1. CCHCHCC(a) → CCHCHC(a) + C(a) on the ruthenium (10-11) surface: rev-vdW-DF2 (remark: not checked against measurements) ΔE of reaction with adsorbates at infinite separation -1.15 eV
2. the reaction BH2Cl* → BH2* + Cl* on Mo(110): optB88-vdW//rev-vdW-DF2 (remark: not checked against measurements) ΔE of reaction with adsorbates at infinite separation -0.92 eV